First-principles data

Crystal & Case & Method & Remark & Thermochemical reaction threshold ΔE(0 K) [eV] \\
\hline
gas-phase DI process e⁻ + Ru(CO)4(NH3) → 2e⁻ + Ru(CO)3(NH3)⁺ + CO & - & B2GP-PLYP-D3(BJ)//ωB97X-D3(BJ) & not checked against measurements & 8.32 \\
gas-phase dissociative ionization e⁻ + TaCl(OEt) → TaCl + OEt⁺ (rearranged) + 2 e⁻ & - & PBE0-D3(BJ)//ωB97X-D3(BJ) & not checked against measurements; a ground state's spin is unsure & 11.76 \\
the gas-phase dissociative electron attachment e⁻ + NbOF → NbF⁻ + O & - & ωB97M-V//ωB97X-D3(BJ) & not checked against measurements; a ground state's spin is unsure & 6.43 \\
the gas-phase dissociative ionization e⁻ + AlH2(NHtBu) → AlH(NHtBu) + H⁺ + 2 e⁻ & - & ωB97M-V//ωB97X-D3(BJ) & not checked against measurements & 17.17 \\
gas-phase ion-pair formation e⁻ + GaCl2(dmp) → GaCl2⁻ + dmp⁺ (rearranged) + e⁻ & dmp: 3-dimethylaminopropyl & PBE0-D3(BJ)//ωB97X-D3(BJ) & not checked against measurements & 6.09 \\
gas-phase ion-pair formation e⁻ + ScCl2(NEtMe) → ScCl2⁻ + NEtMe⁺ (rearranged) + e⁻ & - & PBE0-D3(BJ)//ωB97X-D3(BJ) & not checked against measurements & 7.62 \\
the gas-phase ion-pair formation e⁻ + TiF2(NH2) → TiF2⁺ + NH2⁻ + e⁻ & - & B2GP-PLYP-D3(BJ)//ωB97X-D3(BJ) & not checked against measurements & 11.32 \\
reaction MoO2Cl(OH)(g) + e⁻ → MoO2Cl(g) + OH⁻(g) & - & B2GP-PLYP-D3(BJ)//ωB97X-D3(BJ) & not checked against measurements & 2.95 \\
the gas-phase dissociative ionization e⁻ + CH2FCF2 → C2HF3⁺ + H + 2 e⁻ & parent molecule: 1,1,2-trifluoroethyl radical & B2GP-PLYP-D3(BJ)//ωB97X-D3(BJ) & not checked against measurements & 11.74 \\
gas-phase ion-pair formation e⁻ + BMe3(NH3) → BMe2(NH3)⁺ + CH3⁻ + e⁻ & - & CCSD(T)//ωB97X-D3(BJ) & not checked against measurements & 8.69 \\
dissociative (e,2e) reaction of gas-phase LaH leading to H⁺ and atomic La & - & ωB97M-V//ωB97X-D3(BJ) & not checked against measurements; includes a large, rough spin-orbit shift; spin-contaminated; an atom's spin-orbit lowering may be too small & 16.14 \\
gas-phase dissociative electron attachment e⁻ + ZrCl4(PMe3) → ZrCl4⁻ + PMe3 & - & B2GP-PLYP-D3(BJ)//ωB97X-D3(BJ) & not checked against measurements & -0.35 \\
dissociative electron ionisation of an isolated WSF4 molecule into WF4⁺, atomic sulfur and 2 outgoing electrons & - & B2GP-PLYP-D3(BJ)//ωB97X-D3(BJ) & not checked against measurements & 14.09 \\
gas-phase dissociative ionization e⁻ + tBuNHNH2 → NHtBu⁺ (rearranged) + NH2 + 2 e⁻ & parent molecule: tert-butylhydrazine & CCSD(T)//ωB97X-D3(BJ) & - & 7.71 \\
the gas-phase dissociative ionization e⁻ + ZrCl4(SMe2) → ZrCl4 + Me2S⁺ + 2 e⁻ & - & B2GP-PLYP-D3(BJ)//ωB97X-D3(BJ) & not checked against measurements & 9.40 \\
the gas-phase dissociative electron attachment e⁻ + Ta(GeH3)Cl4 → TaCl4 + GeH3⁻ & - & ωB97M-V//ωB97X-D3(BJ) & not checked against measurements & 0.06 \\
dissociation of an isolated MoO2H2 molecule into MoO2H and H⁻ upon capture of a free electron & - & PBE0-D3(BJ)//ωB97X-D3(BJ) & not checked against measurements & 2.31 \\
gas-phase DEA reaction IrOF2 + e⁻ → IrOF⁻ + F & - & B2GP-PLYP-D3(BJ)//ωB97X-D3(BJ) & not checked against measurements & 0.77 \\
gas-phase DEA reaction HfHCl2 + e⁻ → HfHCl⁻ + Cl & - & PBE0-D3(BJ)//ωB97X-D3(BJ) & not checked against measurements & 4.48 \\
gas-phase dissociative electron attachment e⁻ + Y(EtCp) → Y + EtCp⁻ & - & ωB97M-V//ωB97X-D3(BJ) & not checked against measurements; a ground state's spin is unsure; an atom's spin-orbit lowering may be too small & 2.33 \\
gas-phase dissociative ionization e⁻ + Al(NEtMe2) → Al + NEtMe2⁺ + 2 e⁻ & - & r²SCAN-D4//ωB97X-D3(BJ) & not checked against measurements & 8.05 \\
the gas-phase ion-pair formation e⁻ + TaCl4(NSi2H6) → TaCl4⁻ + NSi2H6⁺ (rearranged) + e⁻ & - & B2GP-PLYP-D3(BJ)//ωB97X-D3(BJ) & not checked against measurements; a ground state's spin is unsure & 8.18 \\
the gas-phase dissociative electron attachment e⁻ + SnH(NH2) → SnH + NH2⁻ & - & CCSD(T)//ωB97X-D3(BJ) & not checked against measurements & 2.48 \\
gas-phase ion-pair formation e⁻ + MeCH=NH → CH3CNH⁺ + H⁻ + e⁻ & parent molecule: ethanimine & r²SCAN-D4//ωB97X-D3(BJ) & not checked against measurements & 9.53 \\